crystal	space group	case	method	ionization energy [eV]
CdZn3S4	Cm	(010) surface, t_film = 9.6 Å	PBEsol	6.07
YCu3P2	P-3m1	(11-20) surface, t_film = 3.9 Å	LDA	4.72
Hg2SeTe	I-42d	(110) surface, t_film = 9.0 Å	HSEsol	5.60
CaMgF4	-	(001) film, about 8 Å thick (on the ordered crystal's own axes), with Br for the outermost F	PBEsol	7.05